AgTiF6 [C2/m, No. 12]
functional: r2SCAN+rVV10 shifted to the HSE06 gap
RI (long-wavelength limit): 1.71
clamped-ion dielectric permittivity ε(∞): 2.91
n(589 nm): 1.77
Δn (long-wavelength limit): 0.144
birefringence at a wavelength of 589 nm: 0.191
Abbe value: 13

Mg2Al2Te2S3 [P-3m1, No. 164]
functional: r2SCAN+rVV10 shifted to the HSE06 gap
RI (long-wavelength limit): 2.39
clamped-ion dielectric permittivity ε(∞): 5.72
n(589 nm): 2.52
Δn (long-wavelength limit): 0.056
birefringence at a wavelength of 589 nm: 0.075
Abbe value: 15